clean TiN (100) facet, reaction MoCl5 → MoCl4* + Cl* at a full inhibitor layer of butanoic acid (bound by nPrCOOH → C4H7O2* + ½ H2; 5.6 per nm²), lateral cell area: 1.78 nm² | r2SCAN+rVV10 (remark: not checked against measurements; an unconfirmed saddle; the adsorbed precursor is ionized, so this holds only at about one per cell) | activation energy E_a referenced to the adsorbed state: 2.31 eV
amorphous HfO2 with 6.7×10¹⁴ OH/cm², reaction O-H* + MoCp2H2 → O-MoH(C5H5)2* + H2 (MoCp2H2 = bis(cyclopentadienyl)dihydridomolybdenum), lateral cell area: 1.19 nm² | rev-vdW-DF2//r2SCAN+rVV10 (remark: r2SCAN+rVV10 missed its lab check on barriers; one patch of a glass that a learned potential made) | activation energy E_a referenced to the adsorbed state: 2.03 eV | apparent activation energy relative to the separated reactants: 0.94 eV
amorphous SiO2 with a methylated surface, used as a model of SiOCH, having 2.8 Si-CH3 and 1.4 OH per square nanometer, reaction C2H3O2* + N2H4 → AcOH + NHNH2* at a full inhibitor layer of acetic acid (bound by AcOH + OH* → C2H3O2* + H2O; 0.7 per nm²), lateral cell area: 1.45 nm² | ωB97M-V//r2SCAN+rVV10 (remark: r2SCAN+rVV10 missed its lab check on layers' densities and losses; a higher saddle may lie on the way; one patch of a glass that a learned potential made; the slab may have a lower form) | activation energy E_a referenced to the adsorbed state: 0.88 eV | apparent activation energy relative to the separated reactants: 0.40 eV